Within LAK, ordered Ga0.6Al0.4P0.8Sb0.2 in Cm is found to have a calculated minimum direct energy gap of 1.473 eV.